Computed values

When ZnWSe4 (zinc tungsten selenide) (space group No. 15) is calculated with DFT-HSE06, the calculated bandgap is 0.00 eV.
When Sc4Bi3Te (space group Cmmm) is calculated with PET-OMat-S (machine-learned potential), the ΔHf is -0.77 eV atom⁻¹.
When Ga2Al4P5As (space group No. 156) is calculated with DD-RSH-CAM, the optical absorption threshold at 10 per micron is 3.722 eV, the reflectance at 589 nm is 24.74 %, the index of refraction n for 589 nm light is 2.979, the optical constant k at λ = 589 nm is 0.000, the index of refraction n for 193 nm light is 2.340 and the optical constant k at λ = 193 nm is 2.902.
When La2Rh2PdSn3 intermetallic (space group No. 38) is calculated with PET-MAD-S 1.6 (machine-learned potential), the cell volume per atom is 23.4 Å³/atom.
We ran TM on Ca2CoPtN (calcium cobalt platinum nitride) (space group No. 123) and found that its cell volume per atom is 17.1 Å³/atom.
When Pb2SnNb3O9 (lead tin niobium oxide) (space group No. 65) (+3.38% shear strain between [100] and [001]) is calculated with PBEsol+DMFT, the largest local d moment surviving at long times in the paramagnet is 0.190 μB, the max. d-shell μ_inst is 1.489 μB and the quasiparticle mass enhancement 1/Z is 1.185.
When ScAl6GaAs8 (scandium aluminum gallium arsenide) (space group No. 156) is calculated with DFT-r2SCAN (remark: doubtful: the cell is unstable against strain in DFT), the bulk elastic modulus is 73 GPa.
When L12 TiPd3 (space group No. 221) (-3.6% uniaxial strain along [111], other dimensions held) is calculated with EAM (force field), the E(ε) − E(0) is 15.44 meV/atom and the σ (uniaxial, tension positive) is -9.310 GPa.
We ran DFT-r2SCAN on KGaGeO4 (space group I-4) (-3% uniaxial strain along [110], other dimensions held) (remark: doubtful) and found that its reciprocal of the direction-averaged inverse hole effective mass is 3.991 m_0.
We ran PBEsol+DMFT on Ca2MnO3 (calcium manganese oxide) (space group No. 71) and found that its largest local d moment surviving at long times in the paramagnet is 4.863 μB and its max. d-shell μ_inst is 4.876 μB.
We ran rev-vdW-DF2 on WZr3S4Se2Te2 (space group No. 156) and found that its cell volume per atom is 23.2 Å³/atom.
When beta1-Cu3Al (+1.5% biaxial strain in the (110) plane) is calculated with WC, the cell volume per atom is 12.2 Å³/atom.